1. BaSe2S in P-421m, no. 113, Ba-site K, 1 out of 8: PBEsol calculated maximum gap around the Fermi energy 0.961 eV, calculated HOMO-LUMO energy gap ΔE_HL 0.000 eV
2. post-titanite CaGe2O5: r2SCAN heat of formation -2.29 eV atom⁻¹
3. MgW4Ir5 (110) surface in P4/mmm, no. 123, film 5.9 angstroms in thickness: r2SCAN E_vac − E_F 4.76 eV
4. monoclinic ZrO2, Zr-site Ru, 25% Ru substitution: r2SCAN+rVV10 calculated HOMO-LUMO energy gap ΔE_HL 0.190 eV
5. Cd7S2Se3Te2 in Cm, Cl substituting for Te (site 1 of 2), 1 in 6: HSE06 calculated maximum gap around the Fermi energy 0.534 eV, calculated HOMO-LUMO energy gap ΔE_HL 0.000 eV
6. Zr2PS2 in R-3m, no. 166, S-site Cl, 1 out of 14: r2SCAN+SOC (remark: doubtful: it includes the strain energy of another functional's geometry) substitution energy -0.41 eV
7. BaTeI in Immm, (010) surface, 16.2 Å film: HSE06 EA 3.32 eV
8. WCoPt2 (100) surface in I4/mmm, no. 139, film 7.5 angstroms in thickness: HSE03 magnetization M 0.37 μ_B/atom